Computed values

[DFT (r2SCAN)] Hf2W3Si4 (space group P21/c): distance between nearest silicon atoms = 2.46 Å, minimum tungsten–silicon bond distance d_min = 2.47 Å, minimum hafnium–silicon bond distance d_min = 2.69 Å
[DFT (r2SCAN)] InAuTi2 (space group Pmmn): distance between nearest titanium atoms = 2.84 Å, minimum gold–indium bond distance d_min = 2.88 Å
[DFT (r2SCAN)] Rb2SiH4 (space group P2_1/m): minimum silicon–hydrogen bond distance d_min = 1.53 Å, minimum rubidium–hydrogen bond distance d_min = 2.91 Å
[r2SCAN+rVV10] MnYBa2S5 (space group Cmc2_1): minimum manganese–sulfur bond distance d_min = 2.21 Å, minimum yttrium–sulfur bond distance d_min = 2.60 Å, minimum barium–sulfur bond distance d_min = 3.10 Å
[r2SCAN+rVV10] BiPd4Sb12 (space group Im-3): minimum palladium–antimony bond distance d_min = 2.69 Å, minimum bismuth–antimony bond distance d_min = 3.54 Å
[r2SCAN+rVV10] Bi2Pb4Te2Se5 (space group R-3m): minimum bismuth–tellurium bond distance d_min = 3.04 Å, minimum lead–selenium bond distance d_min = 3.06 Å
[r2SCAN+rVV10] antifluorite PtK2Br6: minimum platinum–bromine bond distance d_min = 2.48 Å, minimum potassium–bromine bond distance d_min = 3.62 Å
[DFT (r2SCAN)] SnTiSc2C (space group P4/mmm): minimum titanium–carbon bond distance d_min = 2.13 Å, minimum scandium–carbon bond distance d_min = 2.26 Å, minimum scandium–tin bond distance d_min = 3.11 Å
[r2SCAN+rVV10] AuY4PTe2 (space group P2/m): minimum yttrium–phosphorus bond distance d_min = 2.83 Å, minimum yttrium–gold bond distance d_min = 2.89 Å, minimum yttrium–tellurium bond distance d_min = 3.08 Å
[r2SCAN+rVV10] C4H7O3N (space group Pc): minimum hydrogen–nitrogen bond distance d_min = 1.02 Å, minimum hydrogen–oxygen bond distance d_min = 1.02 Å, minimum carbon–hydrogen bond distance d_min = 1.09 Å, minimum carbon–oxygen bond distance d_min = 1.22 Å
[DFT (r2SCAN)] Ni4LaSi2 (space group I4/mcm): distance between nearest nickel atoms = 2.33 Å, minimum nickel–silicon bond distance d_min = 2.43 Å, minimum lanthanum–nickel bond distance d_min = 2.89 Å
[DFT (r2SCAN)] NiCoNbB2 (space group I-4m2): distance between nearest boron atoms = 1.81 Å, minimum cobalt–boron bond distance d_min = 2.08 Å, minimum nickel–boron bond distance d_min = 2.08 Å, minimum niobium–boron bond distance d_min = 2.52 Å